DFT results

amorphous In-Ga-Zn oxide (In:Ga:Zn = 1:3:6), Zn atom (bonded to 4 O; 3.90 Å from the defect) at interstitial H (charge +1; as a hydroxyl; nearest metals Zn at 2.4 Å, Zn at 2.4 Å, Zn at 2.5 Å, In at 2.8 Å and Ga at 2.8 Å) / LAK on r²SCAN geometries (remark: such values missed their lab check; a learned potential made the glass; includes a lasting rearrangement of the glass) / ⁶⁷Zn NMR quadrupolar coupling parameter C_Q: 23.2 MHz